{"formula": "amorphous indium gallium zinc oxide (In:Ga:Zn = 5:1:6 in atomic ratio) with interstitial fluorine", "case": "fluoride site at q = -1, F–Zn bond lengths 1.95, 2.10 and 2.32 Å, EF at the CBM, referenced to ½F2", "xc": "HSE06 (relaxed in HSE06)", "remark": "a learned potential made the glass; not checked against measurements; one site in one model", "formation energy (charge -1) [eV]": -2.95}
{"formula": "CH3CHC(O)CHC on Ru(0001)", "xc": "RPBE//rev-vdW-DF2", "remark": "the same calculation in rev-vdW-DF2 missed its lab check", "formation energy (against CH4(g), H2O(g) and H2(g)) [eV]": 6.11}
{"formula": "RhO(Me-amd)(ads) on Rh(111)", "case": "Me-amd: N,N'-dimethylacetamidinate", "xc": "rev-vdW-DF2", "remark": "this method missed its lab check", "formation energy (against Rh(s), CH4(g), NH3(g), H2O(g) and H2(g)) [eV]": 4.50}
{"formula": "F dopant at the O site of amorphous In-Zn-O with cation ratio In:Zn = 2:1", "case": "O position with first-shell Zn at 1.89, 1.98 Å and In at 2.15, 2.18 Å in the undefected host, EF at the CB minimum, (1/2)F2 and (1/2)O2 as energy references", "xc": "r2SCAN", "remark": "a learned potential made the glass; not checked against measurements; one site in one model", "formation energy (charge +1) [eV]": -1.37}
{"formula": "CHC adsorbed on Si/Ti-terminated Ti5Si3(0001)", "xc": "RPBE//rev-vdW-DF2", "remark": "the same calculation in rev-vdW-DF2 missed its lab check; its magnetic state may differ from rev-vdW-DF2's; the program warned about an electronic state", "formation energy (against CH4(g) and H2(g)) [eV]": 1.67}
{"formula": "CH(ads) on TiSi2(021) (C49 structure, Si termination, a < c < b)", "xc": "RPBE//rev-vdW-DF2", "remark": "the same calculation in rev-vdW-DF2 missed its lab check", "formation energy (against CH4(g) and H2(g)) [eV]": 1.05}
{"formula": "an O vacancy near the interface of amorphous Al2O3 on amorphous In3GaZn2O8", "case": "6.7 Å into the amorphous In3GaZn2O8 from interface 2, at a site bonded to 4 In, Fermi level at the VBM of amorphous In3GaZn2O8, against O2 molecules", "xc": "r2SCAN", "remark": "one site in one model; the defect moves or rebonds away from this site; not converged with the cell's size; a lower structure may be missing; not checked against measurements", "formation energy (charge +2) [eV]": -0.97}
{"formula": "substitutional F at the O site in a-InGaZnO with In:Ga:Zn = 4:1:1", "case": "at an O site with original In–O bond lengths of 2.07, 2.10 and 2.23 Å, EF at the CBM, referenced to ½F2 and ½O2", "xc": "HISS", "remark": "a learned potential made the glass; not checked against measurements; one site in one model", "formation energy (charge +1) [eV]": -1.42}